Simulation summary

According to DFT (r2SCAN), Rh_i in amorphous Si2N2O (total cell charge +1, mean over cells of the lowest-energy site) (remark: this method missed its lab check; a learned potential made the glass; the guest binds to a flaw of the glass in some cells) has a distance from Rh to its nearest atom of 2.07 Å.